InGaZnO4 (P2/m), Ga on Zn's site next to Li on Zn's site, Ga and Zn ordered in rows, charge 0, atom: Li with 5 O at 1.93 to 2.46 Å, part of the defect / PBEsol ΔSCF on r2SCAN geometries (remark: such values missed their lab check, which had only other elements) / Li 1s core-level binding energy shift relative to substitutional Li on the Zn site in charge state -1: 0.39 eV
wurtzite zinc oxide, complex formed by Li at the Zn position and F at the O position, charge 0, atom: Li with 3 O at 1.92 to 1.93 Å and 1 F at 2.12 Å, part of the defect / r2SCAN ΔSCF (remark: such values missed their lab check, which had only other elements) / Li 1s core-level binding energy shift relative to substitutional Li on the Zn site in charge state -1: 0.90 eV / initial-state Li 1s binding-energy shift with respect to the Li_Zn defect with charge -1: 0.81 eV / final-state contribution to the Li 1s core-level shift relative to Li on the Zn site in charge state -1: 0.09 eV
α-quartz SiO2 (P3221), Sn on Si's site next to interstitial Li, charge +1, atom: Li with 4 O at 1.96 to 1.97 Å and 1 Si at 2.57 Å, part of the defect / PBEsol ΔSCF on r2SCAN geometries (remark: such values missed their lab check, which had only other elements) / Li 1s BE shift referenced to the Li_i defect with charge +1: -0.37 eV
m-hafnia, Li at the Hf position, charge -1, atom: Li with 5 O at 1.94 to 2.30 Å, part of the defect / PBEsol ΔSCF on r2SCAN geometries (remark: such values missed their lab check, which had only other elements) / Li 1s core-level binding energy shift relative to substitutional Li on the Hf site in charge state -3: 0.47 eV